When S diffusion along the Σ5 (310)[001] symmetric tilt grain boundary in fcc Ag is calculated with GGA-PBEsol (remark: the same calculation in r2SCAN missed its lab check), the excess energy of S on a substitutional site over the most favorable S configuration there is 0.00 eV, the energy of the S_Ag–V_Ag pair relative to the most stable S state there is 0.52 eV and the relative stability of the S interstitial/interstitialcy (energy above the lowest-energy S state there) is 0.11 eV.